Q: What does HSE06 give for a near-interface carbon interstitial in SiO2/4H-SiC(1-100) (1.0 Å into the amorphous SiO2 from interface 1, bonded to 1 C + 1 O at charge +2, bonded to 1 O at charge -2) (remark: one site in one model; one charge is only metastable; includes a wider rearrangement of the stack; its rebonding leaves an atom further out short of a bond; this method missed its lab check)?
A: The thermodynamic transition level ε(-1/-2) relative to the valence band maximum of amorphous SiO2 is 5.64 eV and the energy from the -1/-2 transition level up to the amorphous SiO2 CBM is 1.83 eV.

Task: estimate the HSE06 result for an O interstitial near the SiO2/GaN(1-100) interface (5.4 Å into the GaN from interface 1, bonded to 4 Ga at charge +2, bonded to 1 Ga + 1 N at charge 0) (remark: one site in one model; includes a wider rearrangement of the stack; the defect moves or rebonds away from this site; this method missed its lab check).
Answer: thermodynamic transition level ε(+1/0) relative to the valence band maximum of amorphous SiO2 2.30 eV and energy from the +1/0 transition level up to the amorphous SiO2 CBM 5.17 eV

Q: What does HSE06 give for W on Hf's site near the interface of monoclinic HfO2(001) on amorphous SiO2 (1.1 Å into the monoclinic HfO2 from interface 2, at a site bonded to 7 O) (remark: one site in one model; this method missed its lab check)?
A: The thermodynamic transition level ε(+1/0) relative to the valence band maximum of amorphous SiO2 is 4.36 eV, the energy from the +1/0 transition level up to the amorphous SiO2 CBM is 3.11 eV, the E(0/-1) − Ev, m-HfO2 is 5.13 eV, the (0/-1) CTL below the CBM of m-HfO2 is 0.55 eV, the thermodynamic transition level ε(0/-1) relative to the valence band maximum of amorphous SiO2 is 5.74 eV and the energy from the 0/-1 transition level up to the amorphous SiO2 CBM is 1.74 eV.